1. reaction TiO(CH3CH(CH3)O)3* → Ti(CH3CH(CH3)O)3* + O* on N/Ti-terminated TiN(100): rev-vdW-DF2 Ti-O distance in the transition state (breaking bond) 3.40 Å, magnitude of the transition state's imaginary frequency (rigid slab) 29 cm-1, net Bader charge on the adsorbate in the transition state -1.02 e, zero-point correction to the forward barrier -0.01 eV